Within r²SCAN+rVV10, the etch step *Ti + *OH + HF(g) → *Ti-F + H2O(g) (HF turning OH into H2O; once the site has reacted with 1 HF) on bare anatase TiO<sub>2</sub>(101) (1.16 nm^2 surface supercell) is found to have a length of the newly formed Ti-F bond in the product of 1.96 Å.